First-principles data

Calculations on monoclinic Nb2PbO6 (niobium lead oxide) (C2/c) with DFT (PBEsol) (remark: doubtful) yield a hole eff. mass (directional harmonic avg.) of 1.296 m₀.
With r2SCAN meta-GGA, we obtain for monoclinic Zn4TeSSe2 (Cm) (under uniaxial strain of +1.2% in the [010] direction) an a of 13.22 Å, a cell parameter along the b axis of 8.163 Å, a cell length c of 9.581 Å, a ρ_calc of 5.136 g/cm3, an average distance from each atom to its closest neighbor of 2.419 Å and a smallest first-neighbour distance of selenium of 2.425 Å.
Calculations on cubic perovskite BaNbO3 with r2SCAN meta-GGA yield an enthalpy of formation of -3.17 eV atom⁻¹.
Calculations on tetragonal CrRh2Ni9 intermetallic (P4/mmm) with DFT (PBEsol) yield a net magnetic moment μ of 0.25 μ_B/atom.
Calculations on tetragonal Fe5Zn intermetallic (P4/mmm) with PET-OMat-S (machine-learned potential) (remark: without LO-TO splitting) yield a maximum zone-center phonon frequency (no LO-TO splitting) of 277 cm-1.
With r2SCAN meta-GGA, we obtain for orthorhombic RbKS (rubidium potassium sulfide) (Pnma) an a of 8.246 Å, a cell parameter along the b axis of 5.004 Å, a cell length c of 9.464 Å, a ρ_calc of 2.664 g/cm3 and an average distance from each atom to its closest neighbor of 3.216 Å.
Calculations on rhombohedral Ag2S3 (silver sulfide) (R-3m) with DFT-LDA yield an enthalpy of formation of -0.02 eV atom⁻¹.
Calculations on Hf2Te (C2/m) (+2% biaxial strain in the (001) plane) with HSE06 hybrid DFT yield a computed E_gap of 0.00 eV.
With DFT (PBEsol), we obtain for rhombohedral Sc2Ru3Co intermetallic (R-3m) (under uniaxial strain of +2% in the [0001] direction, other dimensions fixed) a computed E_gap of 0.00 eV.
Calculations on monoclinic Al3PtCu4 intermetallic (P2/m) with MACE-MPA-0 (machine-learned potential) (remark: doubtful: it relaxed to a cell whose proportions differ from the given one's by over 8%; without LO-TO splitting) yield a maximum zone-center phonon frequency (no LO-TO splitting) of 311 cm-1.
Calculations on hexagonal UCoAl4 intermetallic (P-62m) (under uniaxial strain of +1% in the [0001] direction) with MACE-MPA-0 (machine-learned potential) yield an E_strain of 0.733 meV atom⁻¹ and an axial stress under uniaxial loading (tensile positive) of 1.440 GPa.
With HSE06 hybrid DFT, we obtain for orthorhombic Mg3Hg2S4Te (Imm2) a computed smallest direct gap of 1.338 eV.
Calculations on trigonal CuAlF6 (copper aluminum fluoride) (P-3) with MACE-MPA-0+D3(BJ) (machine-learned potential) yield a cell volume per atom of 11.5 Å³ per atom.
With DFT (PBEsol), we obtain for MoCu3Al6 (P3m1) a cell volume per atom of 15.1 Å³ per atom.
With TASK, we obtain for tetragonal Ti2Cr intermetallic (I4/mmm) a density of states within about 0.2 eV of the Fermi energy of 1.427 states/eV per atom and a mean Fermi speed of 2.780 10⁵ m/s.
With DFT-LDA, we obtain for Y2C electride (strained +2.25% in shear between [11-20] and [0001]) a density of states within about 0.2 eV of the Fermi energy of 0.962 states/eV per atom and a mean Fermi speed of 2.189 10⁵ m/s.